Crystal; Symmetry; Case; Functional; Coherence fraction κ_C/κ_L at 300 K (MLIP, BTE) [%]; 4ph share of the total scattering rate of heat-carrying phonons at 300 K (phonon BTE with an ML potential) [%]; Phonon mean free path at 50% cumulative lattice thermal conductivity at 300 K (BTE, machine-learning potential) [nm]; a-axis lattice thermal conductivity at 300 K (BTE, machine-learned potential) [W/m·K]; bb component of the lattice thermal conductivity tensor at 300 K (BTE with MLIP force constants) [W/m·K]; MLIP-based BTE lattice thermal conductivity along c at 300 K [W/m·K]
Ru2TiSn; No. 225; temperature: 300; Boltzmann equation in PET-MAD, on a structure that the potential relaxed and DFT didn't; 0.72; 6.6; 39.4; 24.65; 24.65; 24.65